Computed values

Re(Si) in alpha-quartz silicon(IV) oxide (P3221) (net magnetization 2 μB (q = +1), 1 μB (q = 0)) was studied in r²SCAN + one-dimensional multiphonon theory with HSE06 coupling (remark: from an extrapolated curve; other routes probably dominate; such values missed their lab check badly, and real capture can be far faster), where its direct multiphonon electron capture cross-section at 300 K, charge state +1 equals 2.7e-19 cm².
Within PBE0-D3(BJ)//ωB97X-D3(BJ), the loss of Cl⁻ from TeCl(SH) on gas-phase electron attachment to leave neutral Te(SH) (remark: not checked against measurements) is found to have a thermodynamic energy threshold E_thr at 0 K of -0.91 eV.
An In atom (bonded to 5 O and 1 H; to 6 O without the defect; 2.13 Å from the defect) at an O vacancy holding one H (charge -1; as H on metal; the missing O was bonded to 2 In and 2 Zn; nearest metals Zn at 2.0 Å, In at 2.1 Å, In at 2.3 Å, Zn at 2.4 Å and Ga at 2.7 Å) in a-InGaZnO (In:Ga:Zn = 2:1:2) was studied in r²SCAN (remark: not checked against measurements; a learned potential made the glass; it may ionize in a larger cell; metals trap two of the electrons, and in HSE06 such forms are almost never as stable as charge +1; without the cell's charged background, about 0.2 eV higher per unit of positive charge; with the core hole its sign may differ), where its ΔEB(In 1s, initial state) with respect to the pristine-film In average equals 0.25 eV and its In 1s binding energy shift in the initial-state approximation, relative to the same atom without the defect equals 0.31 eV.
the reactant complex (RC) of the oxidative addition MoCl4(g) + Si2H6(g) → Mo(SiH3)2Cl4(g) (spin multiplicity 3) was studied in ωB97X-D3(BJ), where its S_rel (298 K, 1 bar, separated reactants as zero) equals -142.0 J/(mol K), its r_Mo–H (extra reactant–reactant bond) equals 1.99 Å, its Mayer bond order of the additional Mo–H bond between the two reactants equals 0.24, its net Hirshfeld charge on the first reactant moiety equals -0.04 e and its total spin population on the atoms of the first reactant equals 1.97.
Within transition-state theory on optB88-vdW//r²SCAN+rVV10, the reaction HfCpCl3 → C5H4Cl3Hf* + H* (by C-H scission; HfCpCl3 = trichloro(cyclopentadienyl)hafnium) at a full inhibitor layer of acetic acid (bound by AcOH → C2H3O2* + ½ H2; 7.6 per nm²) on bare Ru(0001) (1.57 nm² cell, gas at 10 Pa) (remark: not checked against measurements; a surface atom is drawn up, over an unknown barrier; from a constrained structure, not a true saddle; the inhibitors move aside, over an unknown barrier; with estimated vibrations) is found to have a base-10 logarithm of the unimolecular rate constant from the adsorbed state in s⁻¹ at 250 °C of -46.6.
Within r²SCAN+rVV10, an M-phase (P21/c) HfO2 (111) film with 5 layers of metal ions and vacuum on both sides (surface loading of 1 HCl for every 49 Å² of each face) (remark: not checked against measurements) is found to have an average Bader charge per cation in cation layer 1 from each surface, both sides averaged of 2.63 e, an average Bader charge per cation in cation layer 2 from each surface, both sides averaged of 2.65 e and an average Bader charge per cation in cation layer 3 from each surface, both sides averaged of 2.65 e.
cleavage of adsorbed AlHI into adsorbed AlI and H on NiAl(110) was studied in non-spin-polarized r²SCAN+rVV10//rev-vdW-DF2 (remark: the same calculation in rev-vdW-DF2 missed its lab check; these minima needn't be the lowest), where its forward reaction barrier relative to the local minimum directly before the TS equals 0.060 eV and its reverse barrier from the local minimum just after the transition state equals 0.177 eV.
Within RPBE//rev-vdW-DF2, an adlayer of atomic H on Si-terminated PtSi(011) (axes b < a < c) (periodic surface cell of 1.58 square nanometres) (remark: not checked against measurements; the surface itself rearranges) is found to have an average formation energy per adsorbate at a coverage of 15.2 nm⁻², relative to gas-phase H2 of 0.03 eV, an average formation energy per adsorbate at a coverage of 17.7 nm⁻², relative to gas-phase H2 of 0.11 eV, an average formation energy per adsorbate at a coverage of 20.3 nm⁻², relative to gas-phase H2 of 0.19 eV and an average formation energy per adsorbate at a coverage of 23.4 nm⁻², relative to gas-phase H2 of 0.29 eV.
the capture of a free electron by vapor-phase Se(SiH3)Cl with dissociation to SeCl⁻ + SiH3 was studied in B2GP-PLYP-D3(BJ)//ωB97X-D3(BJ) (remark: not checked against measurements), where its thermodynamic energy threshold E_thr at 0 K equals 0.61 eV.
Within rev-vdW-DF2, Ti_Co in CoAl(110) (Al/Co-terminated, site depth 2.1 Å) is found to have a vertical offset of Ti above the highest atoms of the clean substrate of -1.68 Å, a distance of Ti from the ideal lattice position of 0.46 Å, a shortest Ti–Co distance of 2.36 Å, a shortest Ti–Al distance of 2.60 Å, a Ti Bader charge of 0.92 e and a maximum host-atom displacement Δr_max of 0.49 Å.
Within HSE06-D3(BJ)//r²SCAN+rVV10, the ligand transfer O* + NbF5 → O-NbF4* + F*, which hands F to a top In atom (originally bonded to 5 O) on bare (111) facet of bixbyite-structured In2O3 (in-plane supercell area: 1.78 nm2) (remark: not checked against measurements) is found to have a reactant adsorption energy before reaction (negative means binding) of -2.53 eV, a reaction energy with the separated reactants as the zero of energy of -2.13 eV and a reaction energy from the separated reactants to the product, at the best site found of -2.14 eV.
the aqueous cleavage of the Ge-N bond of Ge(OH)3-NHGeH3 (a cluster model of germanium oxynitride) by H3PO4 (plus 3 explicit H2O, etchant conc. 1 M, proceeding associatively) was studied in ωB97M-V/C-PCM//B3LYP-D4 (remark: this method missed its lab check; the change with temperature is unreliable), where its log10 of the reaction rate per bond in 1/s from the Eyring equation at 80 °C with 1 M etchant equals 6.7 and its log10 of the reaction rate per bond in 1/s from the Eyring equation at 160 °C with 1 M etchant equals 7.7.
the reaction Rh(CH3C(O)CHC(CH2)O)(acac)2* → Rh(acac)2* + CH3C(O)CHC(CH2)O* on Rh(111) (acac: acetylacetonate) was studied in RPBE//rev-vdW-DF2, where its forward activation barrier from the adsorbed reactant equals 0.56 eV.
Within HISS, Fe(Al) in α-aluminum(III) oxide (net magnetization 5 μB (q = 0), 4 μB (q = -1)) (remark: this method missed its lab check) is found to have an acceptor level (0/-) above Ev of 4.52 eV and an acceptor level (0/-) below Ec of 4.92 eV.
P on O's site in cubic Sc2O3 (Ia-3) was studied in HSE (remark: an unsure finite-size correction; the host's gap may be too narrow; not checked against measurements), where its transition level (5+/3+) above Ev equals 2.66 eV and its transition level (5+/3+) below Ec equals 3.05 eV.
Within harmonic transition-state theory on optB88-vdW//rev-vdW-DF2, scission of surface-bound BH2OH into surface-bound BH2 and OH on Mo(110) (remark: the same calculation in rev-vdW-DF2 missed its lab check on barriers) is found to have a log10 of the rate constant of the forward reaction in s⁻¹ at 200 °C of 6.6, a log10 of the rate constant of the forward reaction in s⁻¹ at 300 °C of 7.8, a log10 of the rate constant of the forward reaction in s⁻¹ at 400 °C of 8.7, a log10(k_rev/s⁻¹) at 300 °C, per site at unit coverages of 4.2 and a log10 of the reactive sticking probability at 300 °C of 0.0.
Within detailed balance with unit sticking on r²SCAN+rVV10//rev-vdW-DF2, SiH3I adsorbed on Si-terminated IrSi(011) (axes b < a < c) (remark: the same calculation in rev-vdW-DF2 missed its lab check on binding energies; some starts fell apart, so it may be short-lived) is found to have a log10 of the rate constant for desorption in s⁻¹ at 200 °C of 9.0, a log10 of the rate constant for desorption in s⁻¹ at 300 °C of 10.1 and a log10 of the rate constant for desorption in s⁻¹ at 400 °C of 10.9.
Within rev-vdW-DF2, SiI3N(C(CH3)(NCH3))(CH3) adsorbed on Si-terminated MnP-type RhSi(011) (axes b < a < c) (remark: this method missed its lab check; a lower, chelated state may have been missed) is found to have an adsorption energy ΔE_ads (exothermic negative) of -1.50 eV and a formation energy relative to CH4(g), NH3(g), SiH4(g), HI(g) and H2(g) of 0.32 eV.
Within HSE, Sn(P) in zinc-blende boron monophosphide (net charge -1 e) is found to have a direction-independent on-site spring constant k of tin of 21.4 eV/Å².
CO2 adsorbed on Ni/Si-terminated NiSi(111) was studied in rev-vdW-DF2, where its nearest-neighbour O_ads–Si_surf distance equals 1.70 Å, its nearest-neighbour C_ads–Si_surf distance equals 1.99 Å and its maximum O-C bond length within the adsorbate equals 1.39 Å.
Within r²SCAN+rVV10, polar orthorhombic (Pca21) ZrO2 with La on 6.25% of the cation sites, Ti on 3.12% of the cation sites and compensating vacancies on 1.56% of the O sites (stress-free, one quasi-random Zr29La2TiO63 cell, single domain, axis 1 the long one and 3 along the polarization as counted from fluorite) (remark: not checked against measurements) is found to have a piezoelectric coefficient e33 of -1.86 C m⁻², a piezoelectric coefficient e31 of -1.91 C m⁻², a piezoelectric coefficient e32 of -2.09 C m⁻², a piezoelectric coefficient e15 of -0.33 C m⁻² and a piezoelectric coefficient e24 of 0.70 C m⁻².
the gas-phase reaction Si(CH3)2(N(CH3)2)2 + cyclo[NHSiH2NHSiH2] → Si(CH3)2(N(CH3)2)(NHSiH2NHSiH2N(CH3)2) (second reactant: a molecular model of a silazane ring of two Si; surface modeled: silicon nitride) was studied in ωB97M-V//ωB97X-D3(BJ), where its Eckart tunneling coefficient of the highest-lying transition state at 100 °C equals 1, its Eckart tunneling coefficient of the highest-lying transition state at 200 °C equals 1, its Eckart tunneling coefficient of the highest-lying transition state at 300 °C equals 1 and its Eckart tunneling coefficient of the highest-lying transition state at 400 °C equals 1.
the gas-phase electron-impact dissociative ionization VF3 + e⁻ → F⁺ + VF2 + 2e⁻ was studied in B2GP-PLYP-D3(BJ)//ωB97X-D3(BJ) (remark: not checked against measurements), where its thermodynamic energy threshold E_thr at 0 K equals 22.44 eV.
Within HSE06-D3(BJ)//r²SCAN+rVV10, the etch step (*N)SiF3 + NH3(g) → *NH + SiF3(NH2)(g) (NH3 breaking the last Si-N back bond; once the site has reacted with 2 HF) on β-Si3N4(0001) with surface densities of 6.0 NH2/nm² and 6.0 NH/nm² (in-plane supercell area: 1.50 nm2) (remark: r2SCAN+rVV10 missed its lab check on barriers; a higher saddle may lie on the way; the saddle covers only a later part of the step) is found to have a barrier height measured from the adsorbed state of 1.04 eV and a transition-state energy vs. reactants at infinite separation of 0.42 eV.
an isolated pair of neutral B and Ti atoms (lowest electronic state found, relative to the separate atoms) was studied in scalar-relativistic r²SCAN (remark: not checked against measurements), where its interaction energy ΔE_int at 0.1 Å equals 8161.3 eV, its interaction energy ΔE_int at 0.125 Å equals 5739.2 eV, its interaction energy ΔE_int at 0.15 Å equals 4243.7 eV, its interaction energy ΔE_int at 0.2 Å equals 2522.8 eV, its interaction energy ΔE_int at 0.25 Å equals 1592.9 eV and its interaction energy ΔE_int at 0.3 Å equals 1051.6 eV.
Within r²SCAN-D4//PBE0-D3(BJ), the gas-phase reaction AlMe2(NEt2) → AlMe(NEt2) + Me (remark: not checked against measurements) is found to have a bond dissociation energy at 298 K (as an enthalpy) of 322.1 kJ mol⁻¹.
Within DD-r²SCAN, Mg(Sn) in rutile tin(IV) oxide (P42/mnm) (most stable geometry for each charge state) (remark: not checked against measurements) is found to have an acceptor level (0/-) above Ev of 1.61 eV, a pressure coefficient of the energy separation from the VBM up to the (0/-1) level of -3 meV/GPa and a pressure coefficient of EC − ε(0/-1) of 57 meV/GPa.
Within transition-state theory with Eckart tunneling on r²SCAN-D4//ωB97X-D3(BJ), the ligand-exchange pathway from SiCl4 + SiH(CH3)3 to SiHCl3 + SiCl(CH3)3 in the gas phase (remark: not checked against measurements) is found to have a log10 of the high-pressure-limit rate constant (cm³ molecule⁻¹ s⁻¹) at 100 °C of -36.7, a log10 of the high-pressure-limit rate constant (cm³ molecule⁻¹ s⁻¹) at 200 °C of -32.0, a log10 of the high-pressure-limit rate constant (cm³ molecule⁻¹ s⁻¹) at 300 °C of -28.8 and a log10 of the high-pressure-limit rate constant (cm³ molecule⁻¹ s⁻¹) at 400 °C of -26.6.
Within B2GP-PLYP-D3(BJ)//ωB97X-D3(BJ), gaseous Te(vinyl)Cl (name: chloro(vinyl)tellurium) (remark: not checked against measurements) is found to have a vertical ionisation energy (VIE) of 8.20 eV, an adiabatic ionisation energy of 8.17 eV, an EA (vertical) of 0.52 eV, an adiabatic EA of 1.62 eV and a first VDE of the corresponding monoanion of 2.62 eV.
The (As(Si) + H(i)) complex in 4H-carborundum (4H polytype, charge +1, spin 1/2, on the quasi-cubic site of Si, about Cs symmetry, nucleus: C with 3 Si at 1.89 to 1.90 Å and 1 As at 1.92 Å, 1.92 Å from the atom with the most spin) was studied in PBEsol on HSE06 geometries (remark: this charge is never the stable one), where its carbon-13 contact hyperfine coupling equals 18.1 MHz, its b(¹³C) (where A∥ = a + 2b) equals 7.32 MHz and its net unpaired spin inside the atomic Voronoi polyhedron equals 0.074 electrons.
the product complex of the gas-phase reaction Hf(N(CH3)2)3Cp + cyclo[NHSiH2NHSiH2] → Hf(cyclo[NSiH2NHSiH2])(N(CH3)2)2Cp + HN(CH3)2 (singlet; second reactant: a molecular model of a silazane ring of two Si; surface modeled: silicon nitride) was studied in ωB97X-D3(BJ), where its r(H–N) for the bond made in the reaction equals 1.02 Å and its MBO(H–N) for the bond formed during the reaction equals 0.91.
Within r²SCAN+rVV10, Si(100)-(2×1) surface with every dimer terminated by one H per atom, loaded with 0.8 HF/nm² (in-plane supercell area: 1.18 nm2) (remark: a rebuilt layer, which a real surface needn't reach) is found to have a ⟨q_Bader⟩, added F, CN_Si = 1 of -0.89 e and an average F-Si distance for added F with 1 bonded Si neighbors of 1.609 Å.